Calculated properties

Compound & Space group & Method & Result \\
\hline
Sr$_2$Pd$_6$P$_3$ & P$\bar{6}$2m & r²SCAN & NN Pd–P separation 2.40 Å; NN Sr–Pd separation 2.99 Å \\
SrAg$_5$Se$_4$ & Immm & r²SCAN & NN Ag–Se separation 2.65 Å; NN Sr–Se separation 3.08 Å \\
Sc$_{11}$Pt$_4$In$_9$ & Cmmm & r²SCAN & NN Sc–Pt separation 2.68 Å; NN Pt–In separation 2.95 Å; NN Sc–In separation 3.04 Å \\
VOBrCl & C2 & r2SCAN+U+rVV10 & NN V–O separation 1.63 Å; NN V–Cl separation 2.39 Å; NN V–Br separation 2.53 Å \\
Au3SiBi & Imma & r²SCAN & NN Au–Si separation 2.40 Å; NN Au–Bi separation 3.08 Å \\
SrCu$_2$Ge$_2$ & I4/mmm & r²SCAN & NN Cu–Ge separation 2.47 Å; NN Sr–Ge separation 3.27 Å \\
C22H19CuN3O5S & P1 & r2SCAN+rVV10 & NN N–Cu separation 1.96 Å \\
Cu$_5$Si & Cm & r²SCAN & NN Cu–Si separation 2.47 Å; closest Cu–Cu contact distance 2.51 Å \\
Cs3LaSb2Te6 & C2/m & r2SCAN+rVV10 & NN Sb–Te separation 3.10 Å; NN La–Te separation 3.23 Å; NN Cs–Te separation 3.74 Å \\
YSc$_5$Rh$_4$ & P4/mmm & r²SCAN & NN Sc–Rh separation 2.75 Å; closest Y–Y contact distance 3.20 Å \\
NaSn$_5$Br$_{12}$ & C2/m & r2SCAN+rVV10 & NN Sn–Br separation 2.89 Å; NN Na–Br separation 2.95 Å \\
Ba$_8$AuSn$_2$ & C2/m & r²SCAN & NN Ba–Au separation 3.46 Å; NN Ba–Sn separation 3.53 Å \\
C$_{11}$H$_{11}$F$_3$O$_4$ & C2 & r2SCAN+rVV10 & NN H–O separation 0.98 Å; NN C–H separation 1.08 Å; NN C–F separation 1.34 Å; closest C–C contact distance 1.38 Å; NN C–O separation 1.41 Å \\
Y$_4$SbS$_3$ & Cmmm & r²SCAN & NN Y–S separation 2.73 Å; NN Y–Sb separation 2.98 Å \\
MnTi$_2$Te$_6$ & C2/m & r2SCAN+rVV10 & NN Mn–Te separation 2.71 Å; NN Ti–Te separation 2.75 Å \\
Sc$_2$Hf & C2/m & r²SCAN & closest Hf–Hf contact distance 3.06 Å; closest Sc–Sc contact distance 3.07 Å; NN Sc–Hf separation 3.11 Å \\